DFT results

β-Al₂TiO₅, -1.2% axial strain in the [010] direction by r2SCAN => strain-induced change in total energy 1.353 meV atom⁻¹, uniaxial stress (tension positive) -3.558 GPa
InAl4As2Sb3 (Cm), +2% uniaxial strain along [010] by r2SCAN => strain-induced change in total energy 2.941 meV atom⁻¹, uniaxial stress (tension positive) 1.691 GPa